Compound; Space group; System; Method; Remark; Result
HfSnS4; P-3m1, no. 164; -; r2SCAN+D3(BJ); -; hole effective mass mh* harmonically averaged over directions 1.085 mₑ
HfO2; Pmn2_1, no. 31; sheared by +3.38% between the [100] and [010] axes; MVS; doubtful; hole effective mass mh* harmonically averaged over directions 3.020 mₑ
SrPbSn2O6; I-42m, no. 121; (100) biaxial strain, ε = +3%; LDA; -; hole effective mass mh* harmonically averaged over directions 1.211 mₑ
CHN5O3; Cc, no. 9; -; r2SCAN+D3(BJ); doubtful; hole effective mass mh* harmonically averaged over directions 4.066 mₑ
Pb4Cd2O4BrCl3; P1, no. 1; (010) biaxial strain, ε = +1.5%; LDA; -; hole effective mass mh* harmonically averaged over directions 1.395 mₑ
K2Na3Br5; C2/m; -; r2SCAN; doubtful; hole effective mass mh* harmonically averaged over directions 1.381 mₑ
C4H4AlI3N2; P-1, no. 2; at the lattice parameters of C4H4GaI3N2; optPBE-vdW; doubtful; hole effective mass mh* harmonically averaged over directions 2.345 mₑ
Rb4HClBr2; P2/m, no. 10; -; PBEsol; doubtful; hole effective mass mh* harmonically averaged over directions 4.029 mₑ
C2H4O2SSe; Pc, no. 7; external pressure of 1.5 GPa; rVV10; -; hole effective mass mh* harmonically averaged over directions 1.374 mₑ
KBaSb; F-43m; -; LDA; doubtful; hole effective mass mh* harmonically averaged over directions 0.976 mₑ
C11H20N2S3; P1, no. 1; -; optPBE-vdW; doubtful; hole effective mass mh* harmonically averaged over directions 5.856 mₑ
LiHfRhSn; F-43m, no. 216; -; PBEsol; doubtful; hole effective mass mh* harmonically averaged over directions 0.634 mₑ
AgHgPS2O2; C2, no. 5; -; WC; -; hole effective mass mh* harmonically averaged over directions 0.936 mₑ
PbMg7S6Se2; P3m1, no. 156; -; HSE06; doubtful; hole effective mass mh* harmonically averaged over directions 5.635 mₑ
Rb2CaSe2O8; R-3m, no. 166; biaxially strained by -2.25% in the (0001) plane, cell otherwise fixed; vdW-DF-C09; -; hole effective mass mh* harmonically averaged over directions 4.481 mₑ
NaNCO; R3m, no. 160; biaxially strained by +2.4% in the (0001) plane, cell otherwise fixed; LDA; -; "hole effective mass mh* harmonically averaged over directions 2.224 mₑ; E_strained − E_unstrained 2.941 meV per atom; average of the two in-plane principal stresses (tension taken as positive) 1.429 GPa"
MgCdSSe; R3m, no. 160; at the lattice parameters of MgZnSSe; vdW-DF-C09; -; hole effective mass mh* harmonically averaged over directions 0.432 mₑ
CdZrN2; P3m1; -; vdW-DF3-opt1; -; hole effective mass mh* harmonically averaged over directions 0.415 mₑ
tetragonal Sr2NiWO6; -; -; r2SCAN; doubtful; hole effective mass mh* harmonically averaged over directions 0.740 mₑ
BaCaAg4Ge2S8; P222, no. 16; -; r2SCAN; -; hole effective mass mh* harmonically averaged over directions 0.435 mₑ
tetragonal scheelite BiVO4; -; (001) biaxial strain, ε = +1.6%; WC; -; hole effective mass mh* harmonically averaged over directions 1.153 mₑ
FrCu3S2; P-3m1, no. 164; -; PBEsol; -; "hole effective mass mh* harmonically averaged over directions 0.637 mₑ; Hill shear modulus 9.44 GPa; polycrystalline Young's modulus (Hill) 24.38 GPa; C11 37.67 GPa; C12 12.25 GPa"
In2SnF6; Fm-3m; -; PBEsol; -; "hole effective mass mh* harmonically averaged over directions 1.927 mₑ; Hill shear modulus 5.86 GPa; polycrystalline Young's modulus (Hill) 15.98 GPa; C11 26.87 GPa; C12 15.82 GPa"
PbAs2O6; P-31m, no. 162; external pressure of 7.5 GPa; PBEsol; -; hole effective mass mh* harmonically averaged over directions 0.606 mₑ
AuCuBi2O2S2; P-4m2, no. 115; -; rev-vdW-DF2; doubtful: the gap is so narrow that the bands may be inverted; hole effective mass mh* harmonically averaged over directions 0.445 mₑ
YBr3; Pmmn; -; HLE17; -; hole effective mass mh* harmonically averaged over directions 3.761 mₑ
ScTaO4; P2_1, no. 4; sheared by +1.5% between the [100] and [010] axes; PBEsol; doubtful; hole effective mass mh* harmonically averaged over directions 3.381 mₑ
α-tetrathiafulvalene (C6H4S4); P21/c; at 1.5 GPa; optB88-vdW; -; hole effective mass mh* harmonically averaged over directions 1.820 mₑ
Kr; P6_3/mmc, no. 194; +1% [1-100] uniaxial strain; rVV10; -; hole effective mass mh* harmonically averaged over directions 1.779 mₑ
C6H6B2F2O4; P-1; -; rVV10; doubtful; hole effective mass mh* harmonically averaged over directions 3.636 mₑ
KBa2BiO5; Immm, no. 71; biaxially strained by -1.5% in the (010) plane, cell otherwise fixed; LAK; doubtful; hole effective mass mh* harmonically averaged over directions 1.861 mₑ
MgHg2S3; Cm, no. 8; ordered, space group Cm; r2SCAN; -; "hole effective mass mh* harmonically averaged over directions 0.287 mₑ; E − E(Cc ordering) 2.137 meV per atom"